{"compound": "SrMg2PtCd", "space_group": "I4mm, no. 107", "method": "OFR2", "ΔH_f [eV/atom]": -0.50}
{"compound": "Al2CO (aluminium monoxycarbide)", "space_group": "R-3m, no. 166", "method": "r²SCAN", "ΔH_f [eV/atom]": -1.45}
{"compound": "Sc2AsS", "space_group": "R-3m, no. 166", "method": "r²SCAN", "ΔH_f [eV/atom]": -1.90}
{"compound": "Ba3Pd3Zn3GaSi2", "space_group": "Cm, no. 8", "method": "rev-vdW-DF2", "remark": "doubtful: it includes the strain energy of another functional's geometry", "ΔH_f [eV/atom]": -0.48}
{"compound": "K2Tl3InCl6", "space_group": "C2, no. 5", "method": "r²SCAN", "ΔH_f [eV/atom]": -1.48}
{"compound": "ScSiTe3", "space_group": "P-31m, no. 162", "method": "rVV10", "ΔH_f [eV/atom]": -0.64}
{"compound": "L12 TiRh3", "method": "r2SCAN+rVV10", "remark": "doubtful: it includes the strain energy of another functional's geometry", "ΔH_f [eV/atom]": -0.67}
{"compound": "LiAlS2 (lithium aluminum disulfide)", "space_group": "P-4m2, no. 115", "method": "GGA-PBEsol", "ΔH_f [eV/atom]": -1.26}
{"compound": "TiCoAl2", "space_group": "P4/mmm, no. 123", "method": "rSCAN", "remark": "doubtful: it includes the strain energy of another functional's geometry", "ΔH_f [eV/atom]": -0.38}
{"compound": "Ba2AgAs", "space_group": "R-3m, no. 166", "method": "r²SCAN", "ΔH_f [eV/atom]": -0.84}
{"compound": "InSc3Ag2", "space_group": "P4/mmm, no. 123", "method": "GGA-PBEsol", "ΔH_f [eV/atom]": -0.38}
{"compound": "HgMg2S2Se", "space_group": "R3m, no. 160", "method": "HSE", "ΔH_f [eV/atom]": -1.11}
{"compound": "NbW5Mo2", "space_group": "I4/mmm, no. 139", "method": "PET-OMAD-S (machine-learned potential)", "ΔH_f [eV/atom]": -0.02}
{"compound": "Cu5Ag3", "space_group": "Amm2, no. 38", "method": "DFT-LDA", "remark": "doubtful: it includes the strain energy of another functional's geometry", "ΔH_f [eV/atom]": 0.13}
{"compound": "AlVO4 (aluminium orthovanadate)", "space_group": "Cmcm, no. 63", "method": "GGA-PBEsol", "ΔH_f [eV/atom]": -2.66}
{"compound": "Ba4SiGeTe4Se4", "space_group": "Pm, no. 6", "method": "vdW-DF2", "ΔH_f [eV/atom]": -1.24}
{"compound": "TiNbN", "space_group": "P4/nmm, no. 129", "method": "optB86b-vdW", "ΔH_f [eV/atom]": -1.24}
{"compound": "Zr3S4Te2", "space_group": "P-3m1, no. 164", "method": "DFT-LDA", "ΔH_f [eV/atom]": -1.41}
{"compound": "V3CrRu4", "space_group": "Im-3m, no. 229", "method": "AM05", "ΔH_f [eV/atom]": -0.12}
{"compound": "In4P3Sb", "space_group": "Pmm2, no. 25", "method": "rSCAN", "remark": "doubtful: it includes the strain energy of another functional's geometry", "ΔH_f [eV/atom]": -0.31}
{"compound": "Ca4Au2AsP", "space_group": "P2/m, no. 10", "method": "HSE", "ΔH_f [eV/atom]": -0.94}
{"compound": "Li3As (trilithium arsenide)", "space_group": "Fm-3m, no. 225", "observed": "Li3As (P63/mmc): formation enthalpy = -340 kJ/mol", "method": "r²SCAN", "ΔH_f [eV/atom]": -0.78}
{"compound": "Ca2HfSnO6", "space_group": "C2/m, no. 12", "method": "r²SCAN", "ΔH_f [eV/atom]": -3.06}
{"compound": "HfMnAuRh", "space_group": "F-43m, no. 216", "method": "DFT-LDA", "ΔH_f [eV/atom]": -0.24}
{"compound": "TiIn3", "space_group": "I4/mmm, no. 139", "method": "OFR2", "ΔH_f [eV/atom]": -0.11}
{"compound": "Cu2ScInS3Te", "space_group": "P1, no. 1", "method": "PET-OMat-S (machine-learned potential)", "ΔH_f [eV/atom]": -0.72}
{"compound": "Ba2GeSiN4", "space_group": "I-4", "method": "BLYP+D3(BJ)", "remark": "doubtful: it includes the strain energy of another functional's geometry", "ΔH_f [eV/atom]": -1.15}
{"compound": "BaSrAuSb", "space_group": "F-43m", "method": "DFT-LDA", "ΔH_f [eV/atom]": -0.93}
{"compound": "V2Sn", "space_group": "I4/mmm, no. 139", "method": "AM05", "ΔH_f [eV/atom]": -0.13}
{"compound": "TiNbSi4C6", "space_group": "Pmm2, no. 25", "method": "HSE", "ΔH_f [eV/atom]": -0.14}
{"compound": "W2Mo4C5Si", "space_group": "P3m1, no. 156", "method": "RPA@r2SCAN", "ΔH_f [eV/atom]": -0.11}
{"compound": "Cd4SeTe3", "space_group": "I-42m", "method": "PET-OMAD-S (machine-learned potential)", "ΔH_f [eV/atom]": -0.42}